{"formula": "TiN(100) (clean surface)", "case": "bis(N,N'-diisopropylacetamidinato)manganese adsorbed, 1.78 nm² cell", "xc": "r²SCAN+rVV10", "remark": "not checked against measurements", "molecular adsorption energy (negative if bound) [eV]": -2.58}
{"formula": "hydrogen-passivated Si0.5Ge0.5(100)-(2×1) surface with a single H on every dimer atom", "case": "reaction Ge-H* + Hf(NEtMe)4 → Ge-Hf(NEtMe)3* + HNEtMe (Hf(NEtMe)4 = tetrakis(ethylmethylamido)hafnium), 1.22 nm² cell, gas at 10 Pa", "xc": "transition-state theory on ωB97M-V//r²SCAN+rVV10", "remark": "r2SCAN+rVV10 missed its lab check on sticking probabilities; crowded by its periodic images; one random arrangement of the alloy", "log10 of the net rate per site in s⁻¹, ignoring competing reactions (150 °C)": 1.8, "log10 of the net rate per site in s⁻¹, ignoring competing reactions (250 °C)": 1.0, "log10 of the net rate per site in s⁻¹, ignoring competing reactions (350 °C)": 0.4, "log10 of the net rate per site in s⁻¹, ignoring competing reactions (450 °C)": 0.0}
{"formula": "a-SiO2 (4.1 OH/nm²)", "case": "reaction O-H* + Ru(EtCp)2 → O-Ru(EtCp)* + EtCpH (Ru(EtCp)2 = bis(ethylcyclopentadienyl)ruthenium) at a full inhibitor layer of (dimethylamino)dimethyl(octyl)silane (bound by SiMe2(nOct)(NMe2) + H* → SiC10H23* + C2H7N; 2.8 per nm²), less one molecule per cell,, 1.45 nm² cell, gas at 10 Pa", "xc": "transition-state theory on r²SCAN+rVV10", "remark": "not checked against measurements; an unconfirmed saddle; one patch of a glass that a learned potential made; the reference layer relaxed to a lower form; the separated products may be too high; the slab has a lower form; with estimated vibrations", "log10 of the net rate per site in s⁻¹, ignoring competing reactions (150 °C)": -19.5, "log10 of the net rate per site in s⁻¹, ignoring competing reactions (250 °C)": -16.2, "log10 of the net rate per site in s⁻¹, ignoring competing reactions (350 °C)": -14.1}
{"formula": "OH/4H-SiC(0001) (one OH on every first-layer Si)", "case": "tetrakis(tert-butoxo)hafnium adsorbed, 1.80 nm² cell", "xc": "ωB97M-V//r²SCAN+rVV10", "remark": "not checked against measurements; on the hexagonally stacked one of this polytype's two terraces", "molecular adsorption energy (negative if bound) [eV]": -0.97}
{"formula": "(0001) surface of wurtzite CoO bearing 5.7 bridging OH groups per square nanometre, representing cobalt native oxide", "case": "reaction C3H9OSi* + H2 → C3H10OSi + H* at a full inhibitor layer of (dimethylamino)trimethylsilane (bound by SiMe3(NMe2) + H* → SiC3H9* + C2H7N; 2.8 per nm²), 1.40 nm² cell, gas at 10 Pa", "xc": "transition-state theory on HSE06-D3(BJ)//r²SCAN+rVV10", "remark": "r2SCAN+rVV10 missed its lab check on layers' densities and losses", "log10 of the reverse rate constant in s⁻¹ (250 °C)": 11.9, "Arrhenius activation energy of desorption of the gaseous product (250 °C) [eV]": 1.04, "log10 of the rate constant of desorption of the gaseous product in s⁻¹ (250 °C)": 8.2, "log10 of the reaction probability per collision (250 °C)": -13.3}
{"formula": "clean Ru(0001)", "case": "reaction Ru(cymene)(chd) → C16H21Ru* + H* (by C-H scission; Ru(cymene)(chd) = (1,3-cyclohexadiene)(p-cymene)ruthenium) at a full inhibitor layer of bis(dimethylamino)dimethylsilane (bound by SiMe2(NMe2)2 → SiC6H17N2* + ½ H2; 1.9 per nm²), less one molecule per cell,, 1.57 nm² cell, gas at 10 Pa", "xc": "transition-state theory on optB88-vdW//r²SCAN+rVV10", "remark": "not checked against measurements; a spectator ligand has slipped on or left its metal; assumes that the H is carried off; from a constrained structure, not a true saddle; the top may be a constrained point on the way into the layer; with estimated vibrations", "log10 of the net rate per site in s⁻¹, ignoring competing reactions (150 °C)": -0.5, "log10 of the net rate per site in s⁻¹, ignoring competing reactions (250 °C)": 1.3, "log10 of the net rate per site in s⁻¹, ignoring competing reactions (350 °C)": 0.7}
{"formula": "a-Si3N4 surface bearing 4.3 NH2 groups and 4.3 NH groups per nm²", "case": "reaction [C8H17O3P]H* + Ru(EtCp)2 → [C8H17O3P]Ru(EtCp)* + EtCpH (Ru(EtCp)2 = bis(ethylcyclopentadienyl)ruthenium) at a full inhibitor layer of octylphosphonic acid (bound by OctPO3H2 + NH2* → PC8H18O3* + NH3; 4.3 per nm²), less one molecule per cell,, 1.16 nm² cell", "xc": "ωB97M-V//r²SCAN+rVV10", "remark": "not checked against measurements; from a constrained structure, not a true saddle; its edge-sharing tetrahedra may be unusually reactive; one patch of a glass that a learned potential made; the reference layer relaxed to a lower form; the slab has a lower form", "transition-state energy (relative to the separated reactants) [eV]": 1.19, "activation barrier (from the adsorbed state) [eV]": 1.92}
{"formula": "a-HfO2 (6.7 OH/nm²)", "case": "dimethylbis(methylcyclopentadienyl)hafnium adsorbed on a full inhibitor layer of acetylacetone (enol) (bound by Hacac + OH* → C5H7O2* + H2O; 3.3 per nm²), less one molecule per cell,, 1.19 nm² cell", "xc": "transition-state theory on r²SCAN+rVV10", "remark": "not checked against measurements; one patch of a glass that a learned potential made; with estimated vibrations", "Arrhenius activation energy of molecular desorption (250 °C) [eV]": 0.59, "log10 of the prefactor of molecular desorption in s⁻¹ (250 °C)": 18.4, "log10 of the rate constant of molecular desorption in s⁻¹ (150 °C)": 11.4, "log10 of the rate constant of molecular desorption in s⁻¹ (250 °C)": 12.7}
{"formula": "bare W(110)", "case": "reaction [C3H2N2]H* + MoCl5 → [C3H2N2]MoCl4* + HCl at a full inhibitor layer of imidazole (bound by imidazole → C3H3N2* + ½ H2; 6.1 per nm²), 1.48 nm² cell", "xc": "r²SCAN+rVV10", "remark": "not checked against measurements; from a constrained structure, not a true saddle", "transition-state energy (relative to the separated reactants) [eV]": -1.38}
{"formula": "Cu2O(100) with 5.6 bridging OH per nm² (a model of copper's native oxide)", "case": "reaction C2H5O* + H2O → EtOH + OH* at a full inhibitor layer of ethanol (bound by EtOH + OH* → C2H5O* + H2O; 5.6 per nm²), 1.43 nm² cell", "xc": "r²SCAN+rVV10", "length of the new O-Cu bond in the product [Å]": 1.85}
{"formula": "clean Cu(111)", "case": "reaction [C8H17O3P]H* + HfCp(NMe2)3 → [C8H17O3P]Hf(C5H5)(NMe2)2* + HNMe2 (HfCp(NMe2)3 = (cyclopentadienyl)tris(dimethylamido)hafnium) at a full inhibitor layer of octylphosphonic acid (bound by OctPO3H2 → PC8H18O3* + ½ H2; 5.4 per nm²), 1.48 nm² cell, gas at 10 Pa", "xc": "transition-state theory on rev-vdW-DF2//r²SCAN+rVV10", "remark": "not checked against measurements; from a constrained structure, not a true saddle; with estimated vibrations", "log10 of the rate constant of the reaction from the adsorbed state in s⁻¹ (250 °C)": -94.6}
{"formula": "(2×1)-reconstructed Si0.5Ge0.5(100) with every dimer atom capped by one Cl, versus a-SiO2 bearing 4.1 OH nm⁻²", "case": "initial uptake of SiH3Cl with no inhibitor, precursor at 10 Pa", "xc": "transition-state theory on optB88-vdW//r²SCAN+rVV10 (no better than guessing on published processes)", "remark": "r2SCAN+rVV10 missed its lab check on sticking probabilities; first steps on ideal surfaces, not a film's selectivity; one patch of a glass that a learned potential made; the limits are for a further step that takes 1 s or no time; the slab has a lower form; this approach missed its lab check on selectivity; uptake on Cl-terminated SiGe may be too low", "lower limit of log10 of the uptake rate on Cl-terminated SiGe over that on SiO2 (400 °C)": -17.1, "lower limit of log10 of the uptake rate on Cl-terminated SiGe over that on SiO2 (500 °C)": -16.6, "lower limit of log10 of the uptake rate on Cl-terminated SiGe over that on SiO2 (600 °C)": -16.2, "upper limit of log10 of the uptake rate on Cl-terminated SiGe over that on SiO2 (400 °C)": -4.8, "upper limit of log10 of the uptake rate on Cl-terminated SiGe over that on SiO2 (500 °C)": -4.2, "upper limit of log10 of the uptake rate on Cl-terminated SiGe over that on SiO2 (600 °C)": -3.7}
{"formula": "Si(100)-2×1 fully covered by H–Si–Si–NH2 dimers with the same orientation along the row", "case": "reaction N-H* + Hf(NEtMe)4 → N-Hf(NEtMe)3* + HNEtMe (Hf(NEtMe)4 = tetrakis(ethylmethylamido)hafnium), 1.18 nm² cell, gas at 10 Pa", "xc": "transition-state theory on HSE06-D3(BJ)//r²SCAN+rVV10", "remark": "r2SCAN+rVV10 missed its lab check on sticking probabilities; crowded by its periodic images", "Arrhenius activation energy of the reaction from the adsorbed state (250 °C) [eV]": 0.22, "log10 of the rate constant of the reaction from the adsorbed state in s⁻¹ (250 °C)": 10.0, "log10 of the reverse rate constant in s⁻¹ (250 °C)": 8.6, "log10 of the reaction probability per collision (250 °C)": -2.1}
{"formula": "clean Pt(111)", "case": "tricarbonyl(trimethylenemethane)ruthenium adsorbed on a full inhibitor layer of 3-hexyne (bound by hexyne → C6H9* + ½ H2; 3.0 per nm²), less one molecule per cell,, 1.67 nm² cell", "xc": "r²SCAN+rVV10", "remark": "not checked against measurements; it binds more strongly between the inhibitors", "molecular adsorption energy (negative if bound) [eV]": -0.68}
{"formula": "p(2×2) asymmetric-dimer structure of clean Ge(100)", "case": "Si2H6 adsorbed, 1.28 nm² cell", "xc": "HSE06-D3(BJ)//r²SCAN+rVV10", "remark": "not checked against measurements", "molecular adsorption energy (negative if bound) [eV]": -0.74}
{"formula": "hydroxylated hexagonal La2O3(0001), with 10.0 OH per nm²", "case": "reaction HfCl4 → HfCl3* + Cl* at a full inhibitor layer of aniline (bound by aniline + OH* → C6H6N* + H2O; 3.3 per nm²), 1.20 nm² cell, gas at 10 Pa", "xc": "transition-state theory on r²SCAN+rVV10", "remark": "not checked against measurements; from a constrained structure, not a true saddle; other bonds change too; the slab has a lower form; the surface has many forms, and lower ones may exist; the top may be a constrained point on the way into the layer; with estimated vibrations", "log10 of the prefactor of the reaction from the adsorbed state in s⁻¹ (250 °C)": 13.1, "log10 of the rate constant of the reaction from the adsorbed state in s⁻¹ (250 °C)": 5.2}